Crystal & Space group & Theory & ω$_{max}$(Γ) of the simulation cell [cm^-1] & ΔE$_{mix}$ vs. Pmn21 Ag$_2$CdSiS$_4$ and Pmn21 Ag$_2$CdSiSe$_4$ [meV atom⁻¹] \\
\hline
Ag$_4$Cd$_2$Si$_2$Se$_7$S & Pm & HSE06 & 486.2 & -0.908 \\